* BaTh2Au2 [I4/mmm]: r2SCAN meta-GGA atomic volume 29.8 Å³/atom
* Ti2BCl2 [R-3m]: rev-vdW-DF2 enthalpy of formation -1.39 eV per atom
* PtIn3 [P42/mnm, no. 136], (100) surface plane: DFT (PBE) (remark: perhaps lowered by a distortion) surface energy 0.36 J/m2
* HfO2: polar orthorhombic HfO2 with 5 H added, in charge state +1, structure d65b38: r2SCAN meta-GGA ΔE vs. initial structure -0.72 eV
* NaBa2H5 [Cccm, no. 66]: r2SCAN meta-GGA enthalpy of formation -0.54 eV per atom
* KHf2N3 [P-3m1]: r2SCAN+rVV10 atomic volume 13.7 Å³/atom
* MgBe2N2 [R-3m]: HSE06+D3 theoretical lowest direct bandgap 3.47 eV, calculated density 2.65 g/cm3
* Cu3TaTe2Se2 [Cmm2, no. 35]: HSE06+D3 theoretical E_gap 1.77 eV
* Cd2Br3 [P-3m1, no. 164]: DD-r2SCANH with spin-orbit coupling difference between the lowest direct and fundamental band gaps (E_dir − E_g) in DD-r2SCANH 0.80 eV
* Ba3La2Gd2O9 [R3]: r2SCAN meta-GGA magnetization M 0.00 μB per atom
* surface of H2N–Si–CH2–Si(O)–H dimers strained by +1.5%: VASP (PBE, initial state) oxygen 1s binding-energy shift ΔE_B -0.31 eV, nitrogen 1s binding-energy shift ΔE_B -0.49 eV, Si 2p binding energy shift of the left atom 0.02 eV, Si 2p core-level shift of the right atom 0.11 eV
* Cs2LiTbCl6 [Fm-3m, no. 225]: r2SCAN+rVV10 energy of the self-trapped hole level above the valence band maximum 2.88 eV, self-trapping energy E_ST of a hole 0.79 eV
* Co2BeSi [Fm-3m]: DFT-LDA spin-fluctuation repulsion μ_s 0.30
* CaTbAl4 [P-3m1, no. 164]: BEEF-vdW (remark: 4f moments left out) magnetization M 0.00 μB per atom
* Sr4PtO6 [R-3c]: r2SCAN meta-GGA enthalpy of formation -2.49 eV per atom
* Ca2Zn [I4/mmm, no. 139]: r2SCAN meta-GGA magnetization M 0.00 μB per atom